| Compound | Case | Method | Remark | Result |
|---|---|---|---|---|
| pentane-2,4-dionate on the Rh(100) surface | 1.16 nm² cell, acac: acetylacetonate | r2SCAN+rVV10//rev-vdW-DF2 | not checked against measurements | ΔE_f per adsorbate at θ = 0.9 nm⁻² (ref. CH4(g), H2O(g), H2(g)) 4.02 eV; ΔE_f per adsorbate at θ = 1.7 nm⁻² (ref. CH4(g), H2O(g), H2(g)) 3.84 eV; ΔE_f per adsorbate at θ = 2.6 nm⁻² (ref. CH4(g), H2O(g), H2(g)) 4.15 eV; ΔE_f per adsorbate at θ = 3.4 nm⁻² (ref. CH4(g), H2O(g), H2(g)) 4.66 eV; ΔE_f per adsorbate at θ = 4.3 nm⁻² (ref. CH4(g), H2O(g), H2(g)) 5.20 eV |
| an adlayer of atomic F on Ir(100) | 1.19 nm² cell | rev-vdW-DF2 | a forced packing, past saturation | average formation energy per adsorbed species at 23.5 per square nanometre, relative to F2 in the gas phase -1.32 eV |
| an adlayer of atomic P on Al/Ru-terminated RuAl(110) | 1.01 nm² cell | RPBE//rev-vdW-DF2 | not checked against measurements | mean formation energy per adsorbate at 1.0 per nm², against PH3(g) and H2(g) -1.62 eV; mean formation energy per adsorbate at 3.9 per nm², against PH3(g) and H2(g) -1.64 eV; mean formation energy per adsorbate at 5.9 per nm², against PH3(g) and H2(g) -1.31 eV; mean formation energy per adsorbate at 7.9 per nm², against PH3(g) and H2(g) -1.14 eV; mean formation energy per adsorbate at 9.9 per nm², against PH3(g) and H2(g) -1.02 eV; mean formation energy per adsorbate at 11.8 per nm², against PH3(g) and H2(g) -0.84 eV |
| nitrogen adatom layer on the Ti5Si3(0001) surface exposing both silicon and titanium | supercell area of 1.44 nm² | r2SCAN+rVV10//rev-vdW-DF2 | not checked against measurements; run without spin, with rev-vdW-DF2's change with spin added | average formation energy per adsorbed species at 2.1 per square nanometre, relative to N2 in the gas phase -4.50 eV; average formation energy per adsorbed species at 4.2 per square nanometre, relative to N2 in the gas phase -3.17 eV |
| adlayer of CuCp on Al/Cu-terminated θ-CuAl2(101) | supercell area of 1.88 nm² | r2SCAN+rVV10//rev-vdW-DF2 | not checked against measurements; at best metastable in rev-vdW-DF2 | ΔE_f per adsorbate at 1.6 nm^-2 vs. Cu(s), CH4(g), H2(g), mean 5.77 eV; ΔE_f per adsorbate at 2.1 nm^-2 vs. Cu(s), CH4(g), H2(g), mean 5.83 eV; ΔE_f per adsorbate at 3.7 nm^-2 vs. Cu(s), CH4(g), H2(g), mean 6.08 eV |
| Cp-covered NiAl(100) surface terminated by Al | supercell area of 1.49 nm² | r2SCAN+rVV10//rev-vdW-DF2 | not checked against measurements | mean formation energy per adsorbate at 4.7 per nm², against CH4(g) and H2(g) 5.56 eV |
| an adlayer of C2H5 on Al/Cu-terminated η2-CuAl(001) (axes b < c < a) | 1.23 nm² cell | r2SCAN+rVV10//rev-vdW-DF2 | not checked against measurements; the surface itself rearranges; at best metastable in rev-vdW-DF2; a forced packing, past saturation; may be far too high, as forms that rebuild the surface were set aside | mean formation energy per adsorbate at 9.7 per nm², against CH4(g) and H2(g) 1.93 eV |
| adlayer of Cp on Al-terminated D023-ZrAl3(110) | supercell area of 1.47 nm² | r2SCAN+rVV10//rev-vdW-DF2 | not checked against measurements | mean formation energy per adsorbate at 4.8 per nm², against CH4(g) and H2(g) 6.37 eV |
| CH3O adsorbed on Co/Si-terminated CoSi2(110) | supercell area of 1.21 nm² | optB88-vdW//rev-vdW-DF2 | not checked against measurements | ΔE_f per adsorbate at θ = 0.8 nm⁻² (ref. CH4(g), H2O(g), H2(g)) -0.27 eV; ΔE_f per adsorbate at θ = 3.3 nm⁻² (ref. CH4(g), H2O(g), H2(g)) -0.17 eV; ΔE_f per adsorbate at θ = 4.9 nm⁻² (ref. CH4(g), H2O(g), H2(g)) -0.03 eV; ΔE_f per adsorbate at θ = 6.6 nm⁻² (ref. CH4(g), H2O(g), H2(g)) 0.06 eV; ΔE_f per adsorbate at θ = 8.2 nm⁻² (ref. CH4(g), H2O(g), H2(g)) 0.18 eV; ΔE_f per adsorbate at θ = 9.9 nm⁻² (ref. CH4(g), H2O(g), H2(g)) 0.42 eV |